* LaPtNi in Imma: PET-OMat-S (machine-learned potential) softest optical mode frequency at q = 0 (negative if unstable) 63.58 cm⁻¹
* K2PdTe2 in Immm, No. 71: r²SCAN frequency of the highest optical mode at Γ in the computed cell 192.5 cm⁻¹
* Cd5Mg3S5Te3 in P3m1, No. 156: GGA-PBEsol softest optical mode frequency at q = 0 (negative if unstable) 15.86 cm⁻¹, directionally averaged lattice thermal conductivity κL at room temperature 2.537 W m-1 K-1, κL perpendicular to c at room temperature 3.373 W m-1 K-1, lattice thermal conductivity κL along c at room temperature 0.866 W m-1 K-1, κl,avg (300 K, no isotope scattering) 2.599 W m-1 K-1
* As2LuMg2 in P-3m1, No. 164: GGA-PBEsol density of states within about 0.2 eV of the Fermi energy 0.339 states/eV per atom, Hill shear modulus 35.17 GPa, polycrystalline Young's modulus (Hill) 90.27 GPa, elastic stiffness coefficient c11 103.5 GPa, elastic stiffness coefficient c12 52.64 GPa, elastic stiffness coefficient c13 50.19 GPa
* SrCo2Al3 in P6/mmm: GGA-PBEsol average volume per atom 16.6 Å³/atom
* Au2Zr in I4/mmm, No. 139: GGA-PBEsol B0 168 GPa
* Mn3Ni6PdPt2 in C2/m, No. 12: SOGGA density of states within about 0.4 eV of the Fermi energy 1.071 states/eV per atom, spin polarization P close to the Fermi level 17.72 %, maximum local spin moment 3.291 μ_B
* BeNb3Ta2 in R-3m, No. 166: PET-OMat-S (machine-learned potential) (remark: without LO-TO splitting) maximum zone-center phonon frequency (no LO-TO splitting) 594 cm⁻¹
* TiV6Ga in Amm2: GGA-PBEsol computed VBM–CBM gap 0.00 eV
* Li2O4PTl in I-42m, No. 121: AFQMC cohesive energy 4.688 eV atom⁻¹
* Ge2TaTi in Pmmm, No. 47: r²SCAN computed VBM–CBM gap 0.00 eV
* BeZn4SeTe4 in Imm2, +0.75% biaxial strain in the (001) plane: GGA-PBEsol average volume per atom 25.7 Å³/atom